Computed values

LiCaAs (space group Pnma), (001) surface, 11.8 Å film
functional: HSE06
electron affinity: 1.65 eV